Calculated properties

Q: What does GGA-PBEsol give for Mg substituting for Ga (site 2 of 3) in Ga3Al4As7 (Cm) (1 in 9) (remark: doubtful: it includes the strain energy of another functional's geometry)?
A: The ΔE_sub is 0.5 eV.

Task: estimate the GGA-PBEsol result for In2ScAlN4 (Cm).
Answer: E_f -0.8 eV/atom